Q: What does r2SCAN give for Pt₂TiO₆ (Pnn2)?
A: The modulus of rigidity is 102 GPa and the tensile modulus is 267 GPa.

Task: estimate the r²SCAN+U result for TlFeO₂ (P2₁2₁2₁).
Answer: modulus of rigidity 21 GPa and tensile modulus 55 GPa

Task: estimate the r²SCAN+rVV10 result for SnGe7Te8 (R3m).
Answer: modulus of rigidity 27 GPa and tensile modulus 64 GPa

Q: What does r²SCAN+rVV10 give for Au6Sn7Si3P12 (C2)?
A: The modulus of rigidity is 36 GPa and the tensile modulus is 95 GPa.

Q: What does r2SCAN give for MgHf3CN3 (Pm-3m)?
A: The modulus of rigidity is 198 GPa and the tensile modulus is 469 GPa.

Task: estimate the r²SCAN+U result for CaVO₃ (P2₁/c).
Answer: modulus of rigidity 106 GPa and tensile modulus 269 GPa

Task: estimate the r²SCAN+rVV10 result for BiScTe (P4/nmm).
Answer: modulus of rigidity 31 GPa and tensile modulus 77 GPa

Task: estimate the r2SCAN result for Cr₄AlB₄ (Immm).
Answer: modulus of rigidity 215 GPa and tensile modulus 499 GPa

Task: estimate the r2SCAN result for L12 Ni3Ge (Pm-3m).
Answer: modulus of rigidity 99 GPa and tensile modulus 257 GPa

Q: What does r2SCAN give for Sc₂InS₄ (Fd3̄m)?
A: The modulus of rigidity is 21 GPa and the tensile modulus is 57 GPa.

Q: What does PBEsol give for CsNbO₂F₂ (Pc)?
A: The modulus of rigidity is 23 GPa and the tensile modulus is 60 GPa.

Q: What does r2SCAN give for AgGaI4 (I-4)?
A: The modulus of rigidity is 5 GPa and the tensile modulus is 12 GPa.

Q: What does r2SCAN give for Mn4FeAs4 (I4/m)?
A: The modulus of rigidity is 31 GPa and the tensile modulus is 78 GPa.

Q: What does r²SCAN+rVV10 give for Ag₂HgSnS₄ (I4̄2m)?
A: The modulus of rigidity is 12 GPa and the tensile modulus is 35 GPa.

Task: estimate the r²SCAN+U result for Mn7Ti2O18 (C2/m).
Answer: modulus of rigidity 81 GPa and tensile modulus 211 GPa

Q: What does r2SCAN give for ThScGe₂ (Pmmn)?
A: The modulus of rigidity is 31 GPa and the tensile modulus is 83 GPa.

Task: estimate the r2SCAN result for Ti3Co2Cu2Sb4 (R-3m).
Answer: modulus of rigidity 48 GPa and tensile modulus 127 GPa

Task: estimate the r²SCAN+rVV10 result for SnSb2 (P4/mmm).
Answer: modulus of rigidity 29 GPa and tensile modulus 76 GPa

Task: estimate the r²SCAN+rVV10 result for Po₃Se₄ (P1̄).
Answer: modulus of rigidity 16 GPa and tensile modulus 41 GPa

Q: What does r2SCAN give for Mg₂SbN₃ (Imm2)?
A: The modulus of rigidity is 63 GPa and the tensile modulus is 162 GPa.

Task: estimate the r²SCAN+rVV10 result for MoI₃ (Pmmn).
Answer: modulus of rigidity 8 GPa and tensile modulus 20 GPa

Task: estimate the r²SCAN+rVV10 result for ordered Ga₀.₂Al₀.₈Sb (Imm2).
Answer: modulus of rigidity 33 GPa and tensile modulus 82 GPa

Task: estimate the r2SCAN result for TiWNi₆ (P6̄m2).
Answer: modulus of rigidity 107 GPa and tensile modulus 279 GPa

Task: estimate the r²SCAN+U result for Cu₂Ta₄O₁₁ (C2/c).
Answer: modulus of rigidity 61 GPa and tensile modulus 167 GPa